Simulation summary

compound; symmetry; method; result
cubic PdP3; Im-3, No. 204; DFT (r2SCAN); "Pd-projected mean phonon frequency 152 cm-1; P-projected mean phonon frequency 299 cm-1"
rhombohedral CaV(CO3)2; R-3, No. 148; r²SCAN+U; "Ca-projected mean phonon frequency 211 cm-1; V-projected mean phonon frequency 252 cm-1; C-projected mean phonon frequency 1014 cm-1; O-projected mean phonon frequency 521 cm-1"
ordered inverse spinel Mg2MnO4; -; r²SCAN+U; "Mg-projected mean phonon frequency 349 cm-1; Mn-projected mean phonon frequency 352 cm-1; O-projected mean phonon frequency 480 cm-1"
Cu3CrSe4; P-43m; DFT (r2SCAN); "Cu-projected mean phonon frequency 138 cm-1; Cr-projected mean phonon frequency 258 cm-1; Se-projected mean phonon frequency 158 cm-1"
Co(IO3)2; P21; DFT (r2SCAN); "Co-projected mean phonon frequency 197 cm-1; I-projected mean phonon frequency 196 cm-1; O-projected mean phonon frequency 402 cm-1"
monoclinic Y2Te3; C2/m, No. 12; r²SCAN+rVV10; "Y-projected mean phonon frequency 131 cm-1; Te-projected mean phonon frequency 100 cm-1"
monoclinic KPO3NH3; P2_1/c, No. 14; DFT (r2SCAN); "K-projected mean phonon frequency 131 cm-1; P-projected mean phonon frequency 611 cm-1; O-projected mean phonon frequency 471 cm-1; N-projected mean phonon frequency 681 cm-1; H-projected mean phonon frequency 1743 cm-1"
tetragonal Mg14CdZnO16; P4/mmm, No. 123; DFT (r2SCAN); "Mg-projected mean phonon frequency 336 cm-1; Cd-projected mean phonon frequency 174 cm-1; Zn-projected mean phonon frequency 183 cm-1; O-projected mean phonon frequency 431 cm-1"
tetragonal MgCoF4; I4_1md, No. 109; r²SCAN+U; "Mg-projected mean phonon frequency 343 cm-1; Co-projected mean phonon frequency 223 cm-1; F-projected mean phonon frequency 305 cm-1"
orthorhombic Zr3O3N2; Cmc2_1, No. 36; DFT (r2SCAN); "Zr-projected mean phonon frequency 224 cm-1; O-projected mean phonon frequency 422 cm-1; N-projected mean phonon frequency 512 cm-1"
trigonal K3Na(SO4)2; P-3m1, No. 164; DFT (r2SCAN); "K-projected mean phonon frequency 129 cm-1; Na-projected mean phonon frequency 196 cm-1; S-projected mean phonon frequency 680 cm-1; O-projected mean phonon frequency 481 cm-1"
orthorhombic Ba4Cu2Sc2O9; Fmmm, No. 69; DFT (r2SCAN); "Ba-projected mean phonon frequency 102 cm-1; Cu-projected mean phonon frequency 209 cm-1; Sc-projected mean phonon frequency 284 cm-1; O-projected mean phonon frequency 349 cm-1"
orthorhombic MnVO4; Imma, No. 74; r²SCAN+U; "Mn-projected mean phonon frequency 270 cm-1; V-projected mean phonon frequency 354 cm-1; O-projected mean phonon frequency 457 cm-1"
orthorhombic InAl2N3; Cmc2_1, No. 36; DFT (r2SCAN); "In-projected mean phonon frequency 164 cm-1; Al-projected mean phonon frequency 431 cm-1; N-projected mean phonon frequency 585 cm-1"
orthorhombic PtSnSe; Pca2_1, No. 29; DFT (r2SCAN); "Pt-projected mean phonon frequency 126 cm-1; Sn-projected mean phonon frequency 150 cm-1; Se-projected mean phonon frequency 175 cm-1"
rhombohedral MnGa; R-3m, No. 166; DFT (r2SCAN); "Mn-projected mean phonon frequency 191 cm-1; Ga-projected mean phonon frequency 138 cm-1"